Calculated properties

transition-state theory on optB88-vdW//r2SCAN+rVV10 predicts that the reaction Hf(MeCp)2Me2 → HfC13H15* + H* + H* + CH3* (in which further bonds part too; Hf(MeCp)2Me2 = dimethylbis(methylcyclopentadienyl)hafnium) on clean tungsten (110) surface (1.13 nm² cell, gas at 10 Pa) (remark: r2SCAN+rVV10 missed its lab check on sticking probabilities; a higher saddle may lie on the way; crowded by its periodic images; other bonds change too; with estimated vibrations) has a log10 of the backward rate constant (s⁻¹) at 250 °C of -10.3 and a lg of the reactive collision probability at the surface at 250 °C of 0.0.